{"formula": "orthorhombic yttrium orthocobaltite", "xc": "r²SCAN", "static dielectric constant κ": 17.1}
{"formula": "tungstenite (tungsten(IV) sulfide)", "sg": "P63/mmc", "xc": "r²SCAN+rVV10", "exfoliation energy (E_exf) [meV/Å²]": 22.6}
{"formula": "AlCuGe2As4", "sg": "I-4", "xc": "HSE06", "theoretical energy band gap [eV]": 0.93}
{"formula": "Be2Pt2YC", "sg": "I4/mmm", "xc": "r²SCAN", "magnetic moment per atom [Bohr magnetons per atom]": 0.00}
{"formula": "CuBa2PO", "sg": "P63/mmc", "xc": "HSE06", "theoretical energy band gap [eV]": 0.22}
{"formula": "Bi2SrO6", "sg": "P-31m", "case": "temperature: 300", "xc": "Boltzmann equation in PET-MAD, on a structure that the potential relaxed and DFT didn't", "ratio of coherences' conductivity κ_C to total lattice thermal conductivity at room temperature (Boltzmann equation, machine-learned force field) [%]": 3, "relative weight of the four-phonon channel in the scattering of phonons that carry heat, from MLIP-based Boltzmann transport at room temperature [%]": 5, "mean free path above which phonons carry half of the heat at room temperature (Boltzmann transport, machine-learned potential) [nm]": 36.8}
{"formula": "YNi2Si2", "sg": "I4/mmm", "xc": "r²SCAN, for the best-conducting or the mean polarisation", "remark": "above a zero of ε1 at 2.81 eV that is too damped to count", "energy ħω_pl of the lowest plasma resonance (highest-conductivity or mean polarisation) [eV]": 17.14}
{"formula": "SnSrAg2S4", "sg": "I222", "xc": "HSE06", "theoretical energy band gap [eV]": 1.11}